Formula; Space group; Theory; Result
cubic Nd2O3; Ia-3, no. 206; r²SCAN; "Nd RMS displacement per axis at 298 K 0.067 Å; O RMS displacement per axis at 298 K 0.081 Å"
tetragonal BaNdCuO2(BO3); P4bm, no. 100; r²SCAN; "Ba RMS displacement per axis at 298 K 0.084 Å; Nd RMS displacement per axis at 298 K 0.065 Å; Cu RMS displacement per axis at 298 K 0.070 Å; B RMS displacement per axis at 298 K 0.074 Å; O RMS displacement per axis at 298 K 0.092 Å"
monoclinic Y4N2Te2S; C2/m, no. 12; r²SCAN; "Y RMS displacement per axis at 298 K 0.080 Å; N RMS displacement per axis at 298 K 0.083 Å; Te RMS displacement per axis at 298 K 0.096 Å; S RMS displacement per axis at 298 K 0.084 Å"
D022 NbPd3; -; r²SCAN; "Nb RMS displacement per axis at 298 K 0.065 Å; Pd RMS displacement per axis at 298 K 0.066 Å"
orthorhombic K3InP2; Ibam, no. 72; r²SCAN+rVV10; "K RMS displacement per axis at 298 K 0.177 Å; In RMS displacement per axis at 298 K 0.115 Å; P RMS displacement per axis at 298 K 0.128 Å"
orthorhombic NbVP; Pnma, no. 62; r²SCAN; "Nb RMS displacement per axis at 298 K 0.059 Å; V RMS displacement per axis at 298 K 0.061 Å; P RMS displacement per axis at 298 K 0.061 Å"
monoclinic PdSiSeS2; C2/m, no. 12; r²SCAN+rVV10; "Pd RMS displacement per axis at 298 K 0.106 Å; Si RMS displacement per axis at 298 K 0.108 Å; Se RMS displacement per axis at 298 K 0.109 Å; S RMS displacement per axis at 298 K 0.115 Å"
Fe2P; P-62m; r²SCAN; "Fe RMS displacement per axis at 298 K 0.067 Å; P RMS displacement per axis at 298 K 0.066 Å"
tetragonal LaOBr; P4/nmm, no. 129; r²SCAN; "La RMS displacement per axis at 298 K 0.086 Å; O RMS displacement per axis at 298 K 0.094 Å; Br RMS displacement per axis at 298 K 0.114 Å"
orthorhombic Cs2Co3S4; Ibam, no. 72; r²SCAN; "Cs RMS displacement per axis at 298 K 0.135 Å; Co RMS displacement per axis at 298 K 0.107 Å; S RMS displacement per axis at 298 K 0.110 Å"
Rb2KNi2F7; I4/mmm; r²SCAN+U; "Rb RMS displacement per axis at 298 K 0.109 Å; K RMS displacement per axis at 298 K 0.116 Å; Ni RMS displacement per axis at 298 K 0.076 Å; F RMS displacement per axis at 298 K 0.110 Å"
orthorhombic Sm4O4Se3; Amm2, no. 38; r²SCAN; "Sm RMS displacement per axis at 298 K 0.074 Å; O RMS displacement per axis at 298 K 0.081 Å; Se RMS displacement per axis at 298 K 0.101 Å"
Mo2C; P-31m; r²SCAN; "Mo RMS displacement per axis at 298 K 0.059 Å; C RMS displacement per axis at 298 K 0.063 Å"
orthorhombic SrZr4N6; Cmcm, no. 63; r²SCAN; "Sr RMS displacement per axis at 298 K 0.070 Å; Zr RMS displacement per axis at 298 K 0.059 Å; N RMS displacement per axis at 298 K 0.068 Å"
trigonal Ag2ScInO4; P-3m1, no. 164; r²SCAN; "Ag RMS displacement per axis at 298 K 0.115 Å; Sc RMS displacement per axis at 298 K 0.076 Å; In RMS displacement per axis at 298 K 0.074 Å; O RMS displacement per axis at 298 K 0.081 Å"
monoclinic SrGaTaO5; C2/c, no. 15; r²SCAN; "Sr RMS displacement per axis at 298 K 0.101 Å; Ga RMS displacement per axis at 298 K 0.069 Å; Ta RMS displacement per axis at 298 K 0.064 Å; O RMS displacement per axis at 298 K 0.089 Å"